Calculated properties

Formula & Symmetry & Theory & Theoretical band gap [eV] \\
\hline
Cs3K2TcO6 & C2/m & HSE06 & 2.79 \\
Cd1 Cl6 Sn1 Tl2 & No. 148 & r2SCAN+rVV10 & 2.57 \\
Ce1 Na2 S4 U1 & No. 10 & HSE06 & 0.68 \\
Cs2 Ge1 O13 P4 & No. 2 & r²SCAN & 5.35 \\